Computed values

SmTl [P4/mmm] | r2SCAN meta-GGA | bulk modulus 60 GPa
VMnP2 [Pmc21, orthorhombic] | r2SCAN meta-GGA | bulk modulus 74 GPa
BaPtSnGe2 [I4mm, tetragonal] | r2SCAN meta-GGA | bulk modulus 79 GPa
Ba7In4 [P-6m2, hexagonal] | r2SCAN meta-GGA | bulk modulus 19 GPa
MgFe2Pd8 [C2/m, monoclinic] | r2SCAN meta-GGA | bulk modulus 161 GPa
La2NiRh4As3 [P-4m2, tetragonal] | r2SCAN meta-GGA | bulk modulus 146 GPa
GaAl2P3 [Cc] | r2SCAN meta-GGA | bulk modulus 89 GPa
BaBiO3 [Pm-3m, cubic] | r2SCAN meta-GGA | bulk modulus 122 GPa; vs observed: BaBiO3 (C2/m): bulk modulus = 157 GPa (high-pressure X-ray diffraction)
LaCu2Al10 [Fmmm, orthorhombic] | r2SCAN meta-GGA | bulk modulus 89 GPa
LaFeRhP2 [I-4m2, tetragonal] | r2SCAN meta-GGA | bulk modulus 102 GPa
LiSrLuS3 [C2/m, monoclinic] | r2SCAN meta-GGA | bulk modulus 61 GPa
YSc2MgRh4 [R-3m, rhombohedral] | r2SCAN meta-GGA | bulk modulus 134 GPa